Simulation summary

When a neutral aluminum vacancy defect ($\mathrm{v_{Al}}$) (6-fold site) in CuAl$_5$S$_8$ thiospinel (supercell of 28 atoms) is calculated with DFT-PBE, the mean outward shift of the defect site's first shell of neighbours is 0.030 Å and the largest shift of a host atom is 0.138 Å.

We ran DFT-r2SCAN on rhombohedral InAlZnO$_4$ in R3m and found that its calculated smallest direct gap is 2.417 eV.

We ran DFT-PBEsol on tetragonal Fe$_2$PtPd in I4/mmm and found that its density of states within about 0.2 eV of the Fermi level is 0.637 states/eV per atom, its mean Fermi velocity is 4.434 10⁵ m/s, its spin polarisation near the Fermi level is -44.53 % and its largest spin moment on one atom is 2.872 μB.

When the (100) surface of PaSb2 in P4/nmm (10.7 Å film) is calculated with DFT-r2SCAN, the work function is 4.23 eV.

We ran HSE03 on a (1 0 0) slab of tetragonal GeSc$_2$Te$_4$ in I$\bar{4}$m2 (8.9 Å thick) and found that its calculated band gap is 0.99 eV.

When YNbO4 in P21 is calculated with DFT-PBEsol, the mean electron mass is 1.92 electron masses.

We ran LDA+U on a neutral hydrogen vacancy defect ($\mathrm{v_{H}}$) in monoclinic H$_2$CoO$_2$ in C2/m (supercell of 30 atoms) and found that its net spin moment of the cell is 1 μB and its largest spin moment on one atom is 3.073 μB.

When an isolated sheet of γ-GaSe in R3m (layer count 1) is calculated with PBEsol+D3(BJ), the electron affinity is 3.64 eV. In experiments on GaSe (phase not stated), the electron affinity is 3.35 eV.